Calculated properties

| Compound | System | Functional | Remark | ⁶⁷Zn quadrupolar coupling constant C_Q [MHz] | Asymmetry parameter of the nuclear quadrupole interaction |
|---|---|---|---|---|---|
| low-density amorphous InGaZnO4 (5.53 g/cm³) | Zn atom (with a share of the trapped electrons; neighbours O at 2.03, 2.05 and 2.09 Å; nearest metal In at 2.57 Å; 2.01 Å from the defect) at an O vacancy holding one H (charge -1; as H on metal; the missing O was bonded to 3 In and 1 Zn; nearest metals In at 1.7 Å, Zn at 2.0 Å, In at 2.5 Å, In at 2.7 Å and In at 2.8 Å) | HSE06 on r2SCAN geometries | such values missed their lab check; a learned potential made the glass; it may ionize in a larger cell; metals trap two of the electrons, and in HSE06 such forms are almost never as stable as charge +1 | 18.3 | 0.58 |